Calculated properties

Formula & System & Theory & Remark & Quadrupole coupling C_Q of ¹⁷O [MHz] \\
\hline
low-density amorphous structure of InGaZnO$_4$ at 5.24 grams per cubic centimetre & O atom (bonded to 3 In and 1 Zn; 3.44 Å from the defect) at an O vacancy (charge +2; the missing O was bonded to 1 In, 1 Ga and 1 Zn; nearest metals In at 2.2 Å, Zn at 2.2 Å, Ga at 2.8 Å, Zn at 3.1 Å and In at 3.5 Å) & HSE06 on r2SCAN geometries & such values missed their lab check; a learned potential made the glass; includes a lasting rearrangement of the glass & 3.94 \\